First-principles data

We ran DFT-r2SCAN on the (1 0 0) surface plane of monoclinic Ba7Sr5Mo4N16 (barium strontium molybdenum nitride) (P2_1) and found that its E_surf is 0.72 J/m2. We ran DFT-r2SCAN on orthorhombic NiRu5Al6 intermetallic (Immm) and found that its E_form is -0.74 eV per atom. When orthorhombic ScInO3 (scandium indium oxide) (Ibca) is calculated with DD-r²SCANH with spin-orbit coupling, the calculated bandgap is 4.98 eV. When ζ-Zn13Mn is calculated with DFT-r2SCAN, the E_form is 0.04 eV per atom. When cubic ordered Mo3Ge0.5Si0.5 (Pm-3) is calculated with DFT-r2SCAN, the bulk modulus B is 259 GPa. We ran DFT-r2SCAN on tetragonal SmAg4Cd2 intermetallic (I4/mmm) and found that its modulus of rigidity (G) is 26 GPa and its E is 71 GPa. When the (1 0 1) surface plane of tetragonal NdGaSi (neodymium gallium silicide) (I4_1md) is calculated with r²SCAN+rVV10, the E_surf is 1.41 J/m2. When monoclinic BaMo3O10 (barium molybdenum oxide) (P2_1/c) is calculated with DFT-HSE06, the mean atomic volume is 14.2 Å³ per atom. When the (01-15) surface plane of rhombohedral Nb2VC2 (niobium vanadium carbide) (R-3m) is calculated with DFT-r2SCAN, the E_surf is 2.04 J/m2. We ran DFT-r2SCAN on the (11-21) surface plane of hexagonal BaAg2Al3 intermetallic (P6/mmm) and found that its E_vac − E_F is 3.46 eV. When orthorhombic Cd2HgTe2S (Cmc2_1) is calculated with a search for surface states (r²SCAN+rVV10) (remark: may differ on a face or cut of like energy), the calculated band gap narrowing due to unoccupied surface states is 0.00 eV, the calculated extension of filled surface states into the gap from the valence band edge is 0.00 eV and the calculated energy range of the band gap covered by surface states is 0.00 eV. We ran DFT-r2SCAN on rhombohedral Fe8Ni intermetallic (R-3) and found that its modulus of rigidity (G) is 75 GPa and its E is 199 GPa. We ran r²SCANh on tetragonal NdGaSb2 (neodymium gallium antimonide) (I-42d) and found that its theoretical density is 7.12 g/cm^3 and its energy relative to competing phases is 89 meV/atom. As measured, NdGaSb2 (tetragonal, I41/amd) has a density of 7.209 g/cm³ (single crystal, calculated from X-ray cell). We ran DFT-r2SCAN on the (1 1 0) surface plane of tetragonal MnFe3Al4 intermetallic (I4/mmm) (remark: on the FeAl side of (110), O next to Al and Fe, H to Fe) and found that its dissociative chemisorption energy of H2O with fragments on neighbouring sites at the r²SCAN level is -1.34 eV. We ran HSEsol on tetragonal Ga7InMg16Ag8Te32 (I-42m) and found that its E_form is -0.68 eV per atom. When CaNiIn2 (Cmcm) is calculated with r²SCAN+rVV10, the E_form is -0.45 eV per atom. When the (0 1 0) surface plane of orthorhombic Fe5Sn intermetallic (Cmmm) is calculated with DFT-r2SCAN, the E_vac − E_F is 4.55 eV. When orthorhombic TlAsO2(1 0 0) (Pbcm) is calculated with DFT-r2SCAN, the valence band maximum below the vacuum level is 5.61 eV. We ran DFT-r2SCAN on the (0 1 0) surface plane of orthorhombic Ti3Sn2O10 (titanium tin oxide) (Cmm2) and found that its valence band maximum below the vacuum level is 7.73 eV. When rhombohedral AlGaAsP (R3m) is calculated with r²SCAN+rVV10, the flatness of the crystal's equilibrium form is 1.01. We ran r²SCANh on Ca2CuZn2P3 (P63/mmc) and found that its E_form is -0.93 eV per atom. We ran r²SCAN+rVV10 on Pt2Bi3Se (P-3m1) and found that its E_form is -0.29 eV per atom. When rhombohedral Ba3Ru2IrO9 (barium ruthenium iridium oxide) (R-3m) is calculated with DFT-r2SCAN, the modulus of rigidity (G) is 47 GPa and the E is 125 GPa. When Sn11RuO24 (Pmmm) is calculated with DFT-r2SCAN, the E_form is -1.80 eV per atom. When monoclinic CdSr2TeO6 (P2_1/c) is calculated with r²SCAN+U, scaled to measurement, the E_em(Mn²⁺) from r²SCAN+U is 2.21 eV. When monoclinic Tl2KBSe3(0 3 2) (P2_1/m) is calculated with r²SCAN+rVV10, the E_surf is 0.29 J/m2. When orthorhombic RbGe3As3 (Pnma) is calculated with G0W0 from r²SCAN (with r²SCAN's spin-orbit coupling added), the calculated G0W0+SOC direct band gap is 1.73 eV and the calculated difference between the direct and fundamental band gaps (G0W0+SOC) is 0.06 eV. When monoclinic CoMg7Li8Rb8O16 (Cm) is calculated with DFT-HSE06, the calculated bandgap is 3.61 eV. When the (0 1 0) surface plane of orthorhombic BiInSe3 (bismuth indium selenide) (Ama2) is calculated with r²SCAN+rVV10, the ionisation energy I at the semilocal level is 6.06 eV and the electron affinity E_ea calculated with a semilocal XC functional is 4.58 eV. We ran RPBE on the (310) surface of Pd3Sn2Sb (Cmcm) and found that its E_surf is 0.60 J/m2. We ran DFT-r2SCAN on Al at an interstitial site (Al_{i}) in tetragonal Ti5Si2Sb (I4/mcm) and found that its single-atom aluminum binding energy in the host is -2.43 eV, its voltage for inserting one aluminum atom is -0.81 V, its relaxation volume of one Al interstitial is 17.9 Å3 and its change in total cell magnetisation on addition of one aluminum atom is 0.17 μ_B. When cubic Laves phase W2Zr is calculated with DFT-r2SCAN, the equilibrium crystal shape (ECS) elongation is 1, the flatness of the crystal's equilibrium form is 1, the Wulff-shape surface energy Σγ_hkl A_hkl/ΣA_hkl is 3.16 J/m2, the E_form (5 nm NP) is 0.312 eV per atom and the sphericity of the Wulff shape is 0.98.